{"formula": "Cd₂Mg₂SeTe₃", "sg": "Amm2", "xc": "GLLB-SC", "electron effective mass [m_0]": 0.17}
{"formula": "CoAsO₄", "sg": "Imma", "xc": "DFT-LDA", "electron effective mass [m_0]": 1.06}
{"formula": "Bi₃Ac₂Li₄Rb₂Sb", "sg": "Cm", "xc": "DFT (PBEsol)", "remark": "doubtful", "electron effective mass [m_0]": 0.53}
{"formula": "SbSe₂", "sg": "C2/m", "xc": "revTPSS", "electron effective mass [m_0]": 0.22}
{"formula": "SbBO₃", "sg": "P-1", "case": "nanosheet, thickness 1 layer", "xc": "r²SCAN+D3(BJ)", "electron effective mass [m_0]": 1.16}
{"formula": "PtNa₂Te₂", "sg": "Cmc2₁", "xc": "BEEF-vdW", "electron effective mass [m_0]": 0.44}
{"formula": "CdAg₂GeTeS₃", "sg": "P1", "xc": "r2SCAN meta-GGA", "electron effective mass [m_0]": 0.14}
{"formula": "Ga₃InAlP₅", "sg": "Cm", "xc": "optB88-vdW", "electron effective mass [m_0]": 0.12}
{"formula": "HgCd₂Mg₂SeTe₄", "sg": "Cm", "xc": "r2SCAN meta-GGA", "electron effective mass [m_0]": 0.13}
{"formula": "ZnCd₂MgS₃Te", "sg": "Pm", "xc": "DFT (PBEsol)", "electron effective mass [m_0]": 0.15}
{"formula": "HgZn₃Se₄", "sg": "Cm", "xc": "r2SCAN meta-GGA", "electron effective mass [m_0]": 0.09}
{"formula": "HgCaO₂", "sg": "P6₃/mmc", "xc": "DFT-LDA", "electron effective mass [m_0]": 0.54}
{"formula": "Ga₂Te₅", "sg": "I4/m", "xc": "mTASK", "electron effective mass [m_0]": 0.23}
{"formula": "Cd₂PdK₂Cl₈", "sg": "C2/m", "xc": "r2SCAN meta-GGA", "remark": "doubtful", "electron effective mass [m_0]": 3.28}
{"formula": "Tl₂KBr₃", "sg": "Immm", "xc": "DFT-LDA", "remark": "doubtful", "electron effective mass [m_0]": 0.66}
{"formula": "YPSe4", "sg": "P-1", "xc": "HISS", "electron effective mass [m_0]": 0.64}
{"formula": "Ba3SrPBr5", "sg": "Imm2", "xc": "DFT (PBEsol)", "electron effective mass [m_0]": 0.49}
{"formula": "SnCd₂Se₂S₂", "sg": "P1", "xc": "HLE16", "electron effective mass [m_0]": 0.34}
{"formula": "K5AuP2", "sg": "R-3m", "xc": "mBEEF", "electron effective mass [m_0]": 0.84}
{"formula": "CsMgAgS2", "sg": "Cmme", "xc": "WC", "electron effective mass [m_0]": 0.40}
{"formula": "InSn₂SbTe₅", "sg": "Cmc2₁", "xc": "r²SCAN-L", "remark": "doubtful", "electron effective mass [m_0]": 0.29}
{"formula": "TaRb₃Se₃Te", "sg": "Cmc2₁", "xc": "DFT-LDA", "electron effective mass [m_0]": 0.97}
{"formula": "InSbS", "sg": "C2/m", "xc": "HSE06+D3", "electron effective mass [m_0]": 0.21}
{"formula": "SnPbCs₂GeTe₄", "sg": "Cm", "xc": "r2SCAN meta-GGA", "electron effective mass [m_0]": 0.32}